1. Ba<sub>5</sub>Au<sub>2</sub>O<sub>8</sub> (I4/mmm), neutral point defect V<sub>O</sub>, 30-atom cell, chemical potentials of the pure elements: mBEEF defect formation energy 2.60 eV
2. CaFeO2Cl (C2/m), neutral Ca-on-Fe antisite, 30-atom cell: r2SCAN meta-GGA (remark: not the ground state) average outward breathing displacement of the defect's nearest neighbours 0.196 Å, maximum displacement of a host atom from its unrelaxed position 0.459 Å